First-principles data

HoCrO3 (Pnma) by r2SCAN+U → average volume of holmium atoms by Bader partitioning 12.4 Å³, average volume of chromium atoms by Bader partitioning 7.4 Å³, average volume of oxygen atoms by Bader partitioning 11.4 Å³
Tl21Cd9K14 (P-62m, #189) by r²SCAN → heat of formation -0.18 eV atom⁻¹
Rh5ZrSc2Si2 (P4/mbm, #127) by r²SCAN → ε_2 at 3 eV excluding the intraband (Drude) term 16, ε_2 at 5 eV excluding the intraband (Drude) term 11
Al2Pt4Ni3 (C2/m, #12) by r²SCAN → stiffness coefficient c44 96.3 GPa, stiffness coefficient c55 66.7 GPa, stiffness coefficient c66 103 GPa, stiffness coefficient c15 32.7 GPa, stiffness coefficient c25 -1.8 GPa, stiffness coefficient c35 -21.6 GPa